Calculated properties

## A-type Dy2O3
r²SCAN results
mean electronic permittivity: 4.20
mean static permittivity: 18.7
mean polar phonon: 66 meV
mean phonon: 38 meV
measured: Dy2O3 (Ia-3): electronic permittivity 3.42 (optical region, evaporated thin film); Dy2O3 (bixbyite, Ia-3): static permittivity 11 (approximate value)

## BaCuAs in P-6m2
r2SCAN+rVV10 and r2SCAN results
mean electronic permittivity: 12.03

## PtSeS in P3m1
r2SCAN+rVV10 and r2SCAN results
mean electronic permittivity: 18.82

## RuAl2 in Fddd
r²SCAN results
mean electronic permittivity: 19.50

## ordered GaSb0.125As0.875 in F-43m
r²SCAN results
mean electronic permittivity: 12.45

## Ag2CdSiTeS3 in Cm
r²SCAN results
mean electronic permittivity: 6.70
mean static permittivity: 10.0
mean polar phonon: 27 meV
mean phonon: 22 meV

## ordered Ba0.5Sr1.5Sn in Pmc21
r²SCAN results
mean electronic permittivity: 13.92

## cubic CaTiO3 in Pm-3m
r²SCAN results
mean electronic permittivity: 5.58
measured: CaTiO3 (Pnma): electronic permittivity 6 (from n squared)

## Cu2Ga2Te3Se in C2
r2SCAN+rVV10 and r2SCAN results
mean electronic permittivity: 11.16

## α-Sn2P2O7
r²SCAN results
mean electronic permittivity: 3.37

## Ba2PdO3 (barium palladium oxide) in Immm
r²SCAN results
mean electronic permittivity: 5.36

## 3R-MoS2 in R3m
r²SCAN results
mean electronic permittivity: 11.90
mean static permittivity: 11.9
mean polar phonon: 50 meV
mean phonon: 37 meV
measured: MoS2 (2H, P63/mmc): electronic permittivity 6.25 (along c, infrared reflectivity), static permittivity 15.4 (in the basal plane, infrared reflectivity)

## GeTe2 in I-42d
r²SCAN results
mean electronic permittivity: 10.90
mean static permittivity: 14.9
mean polar phonon: 10 meV
mean phonon: 15 meV

## SrGeO4H2 in I-42d
r²SCAN results
mean electronic permittivity: 2.93

## ordered InAs0.5P0.5 in I-42d
r2SCAN+rVV10 and r2SCAN results
mean electronic permittivity: 11.02

## ordered Hg0.5Cd0.5Te in Cm
r2SCAN+rVV10 and r2SCAN results
mean electronic permittivity: 10.69

## SrZrO3 (strontium zirconium oxide) in Cmcm
r²SCAN results
mean electronic permittivity: 4.24

## ordered Cd0.25Zn0.75O in P3m1
r²SCAN results
mean electronic permittivity: 5.27

## CuIn4AlSe8 (copper indium aluminum selenide) in P-42m
r2SCAN+rVV10 and r2SCAN results
mean electronic permittivity: 7.63

## ErPtSb in F-43m
r²SCAN results
mean electronic permittivity: 18.35

## Ca3SiO in Imma
r²SCAN results
mean electronic permittivity: 14.27

## BeZnSn2As4 (beryllium zinc tin arsenide) in I-42m
r²SCAN results
mean electronic permittivity: 12.69

## Ba3Ta2O8 (barium tantalum oxide) in R-3m
r²SCAN results
mean electronic permittivity: 3.46

## weberite-type La3TaO7
r²SCAN results
mean electronic permittivity: 4.48